DFT results

Calculations on H₃Si-SiH₃ bond activation by insertion of InCl with MP2 (PySCF) yield an attacker singlet/triplet gap of 343.40 kJ mol⁻¹.